DFT results

PBEsol predicts that AgBaBiSr (space group F-43m) (+2% equibiaxial strain in (111), other strain components zero) has an energy relative to the unstrained cell of 5.778 meV/atom and a mean in-plane stress, positive in tension of 1.417 GPa.

rSCAN predicts that cadmium selenide (CdSe) (space group Fm-3m) (strained +5.4% in shear between [110] and [001]) has an energy relative to the unstrained cell of 6.522 meV/atom and a shear stress of 1.690 GPa.

PET-OMat-S (machine-learned potential) predicts that AlCuMoNi (space group P4mm) (-1% (100) biaxial strain) has an energy relative to the unstrained cell of 1.603 meV/atom and a mean in-plane stress, positive in tension of -2.008 GPa.

PET-OMat-S (machine-learned potential) gives Al<sub>5</sub>Co<sub>4</sub>Mo (space group P4/mmm) (-1.2% (001) biaxial strain) an energy relative to the unstrained cell of 2.545 meV/atom and a mean in-plane stress, positive in tension of -2.787 GPa.

PET-OMat-S (machine-learned potential) gives Mg<sub>2</sub>Mo<sub>4</sub>NiRh<sub>5</sub> (space group I4/mmm) (+1% (001) biaxial strain) an energy relative to the unstrained cell of 2.422 meV/atom and a mean in-plane stress, positive in tension of 2.577 GPa.

MACE-MPA-0+D3(BJ) (machine-learned potential) gives stannous oxide (SnO) (space group Pmn2<sub>1</sub>) (strained +3.6% in shear between [001] and [010]) an energy relative to the unstrained cell of 0.774 meV/atom and a shear stress of 0.362 GPa.

MACE-MPA-0 (machine-learned potential) gives CaMn2P2 (space group I4/mmm) (+1% biaxial strain in the (001) plane) an energy relative to the unstrained cell of 2.041 meV/atom and a mean in-plane stress, positive in tension of 2.180 GPa.

r2SCAN gives Ag<sub>4</sub>S<sub>6</sub>SeTeTl<sub>4</sub> (space group P1) (+2.4% strain applied along the [001] axis) an energy relative to the unstrained cell of 1.775 meV/atom and a uniaxial stress, positive in tension of 0.883 GPa.

r2SCAN predicts that B19 PtV (+3.6% strain applied along the [100] axis) (remark: doubtful) has an energy relative to the unstrained cell of 19.23 meV/atom.

SevenNet-l3i5 (machine-learned potential) predicts that MgCu2SiS4 (space group Pmn21) (-1% biaxial strain in the (001) plane) has an energy relative to the unstrained cell of 1.476 meV/atom and a mean in-plane stress, positive in tension of -1.255 GPa.

vdW-DF3-opt2 predicts that Ca<sub>6</sub>Si<sub>5</sub>SnSr<sub>6</sub> (space group P-6) (+0.75% (0001) biaxial strain) has an energy relative to the unstrained cell of 0.776 meV/atom and a mean in-plane stress, positive in tension of 0.552 GPa.

rev-vdW-DF2 gives dolomite CaMgC2O6 (space group R-3) (+1.6% uniaxial strain along [11-20]) an energy relative to the unstrained cell of 1.114 meV/atom and a uniaxial stress, positive in tension of 2.273 GPa.

PET-MAD-S 1.6 (machine-learned potential) predicts that Li<sub>2</sub>Nb<sub>2</sub>O<sub>7</sub>Sr (space group I4/mmm) (+1% equibiaxial strain in (001), other strain components zero) has an energy relative to the unstrained cell of 2.877 meV/atom and a mean in-plane stress, positive in tension of 3.837 GPa.

LDA predicts that hcp magnesium metal (+1% (0001) biaxial strain) (remark: doubtful: the k-mesh, or the interpolation on it, may be too coarse) has an energy relative to the unstrained cell of 0.967 meV/atom and a mean in-plane stress, positive in tension of 0.775 GPa.

PBEsol gives GaAlBi2 (space group Pmm2) (+3% biaxial strain in the (001) plane) (remark: doubtful) an energy relative to the unstrained cell of 10.16 meV/atom.

PET-MAD-S 1.6 (machine-learned potential) predicts that Ba2CdSe2F2 (space group P-4m2) (+1.2% shear strain between [100] and [001]) has an energy relative to the unstrained cell of 0.360 meV/atom and a shear stress of 0.384 GPa.